splitting of an adsorbed H2O2 molecule into 2 OH adspecies on Mo(110) / harmonic transition-state theory on RPBE//rev-vdW-DF2 (remark: no saddle, as the path falls straight to the products; a reactant or product has no intact minimum) / lg(k_rev/s⁻¹) at 300 °C, site-normalised, unit coverages -21.8
unimolecular decomposition of IrF5(g) to IrF4(g) and F(g) / B2GP-PLYP-D3(BJ)//ωB97X-D3(BJ) (remark: not checked against measurements; includes a large, rough spin-orbit shift) / bond cleavage energy at 0 K 1.92 eV
conversion of singlet octahedral [Mg(OH)(H2O)5]⁺ to singlet trigonal bipyramidal [Mg(OH)(H2O)4]⁺ in aqueous solution, any H2O consumed or released counted as liquid water / r2SCAN-D4/SMD//B3LYP-D4 with no outer waters (remark: not checked against measurements) / standard Gibbs energy difference (products − reactants) at 25 °C 11.3 kJ/mol
Fe + Lu system (two neutral atoms in free space), lowest electronic state found, relative to the separated-atom limit / scalar-relativistic LDA (remark: not checked against measurements) / E_int at R = 0.7 Å 645.5 eV / E_int at R = 0.8 Å 353.6 eV / E_int at R = 0.9 Å 198.1 eV / E_int at R = 1 Å 113.2 eV / E_int at R = 1.1 Å 64.69 eV / E_int at R = 1.2 Å 36.00 eV
wurtzite AlN with Y on 8.33% of the cation sites, (0001) film at +1% biaxial strain, one quasi-random Al44Y4N48 cell, single domain / LDA (remark: the same calculation in r2SCAN+rVV10 missed its lab check) / piezoelectric modulus d33,f of a laterally clamped film along the surface normal 7.15 pm/V
bare non-crystalline InGaZnO4, Al atom (bonded to 2 C and Cl, and to O of the surface) of intact adsorbed AlMe2Cl, adsorption density 0.86 nm⁻² / HSE06 ΔSCF on r2SCAN+rVV10 geometries (remark: not checked against measurements; one small patch, and a learned potential made the glass; at best metastable, as a reacted form is lower) / Al 2p3/2 binding energy shift relative to Al bonded to 2 C and Cl in gas-phase AlMe2Cl -1.28 eV
gas-phase dissociative electron attachment e⁻ + SeMeBr → SeMe⁻ + Br / r2SCAN-D4//ωB97X-D3(BJ) (remark: not checked against measurements) / thermodynamic threshold (T = 0 K) 0.57 eV
α-cristobalite SiO2(101) with 4.9 single silanols per nm², reaction O-SiH(NMe2)2* + NH2 → O-SiH(NMe2)(NMeCH2)* + NH3 (hydrogen abstraction by a radical; following O-H* + SiH(NMe2)3 → O-SiH(NMe2)2* + HNMe2; the grafted Si is bonded to one O of the surface), 1.63 nm² cell / transition-state theory on HSE06-D3(BJ)//r2SCAN+rVV10 with a ωB97M-V cluster correction (remark: not checked against measurements; depends by tenths of an eV on whether the radical is hydrogen-bonded; depends on whether the radical takes a hydrogen bond) / log_10 k(300 °C) for barrier crossing by the adsorbed reactant (k in s⁻¹) 9.4